Simulation summary

Task: estimate the transition-state theory on RPBE-D3(0) on r2SCAN+rVV10 geometries result for one Se atom on free-standing graphene bearing a 21.8° tilt boundary built from pentagons and heptagons (remark: not checked against measurements; bonds of the sheet break open; the atom probably desorbs more easily than it passes; rough, by a factor of ten or more; no tunnelling).
Answer: decimal logarithm of the 25 °C crossing rate in s⁻¹ over the through-sheet barrier from the as-landed state -95.1 and decimal logarithm of the 400 °C crossing rate in s⁻¹ over the through-sheet barrier from the as-landed state -35.6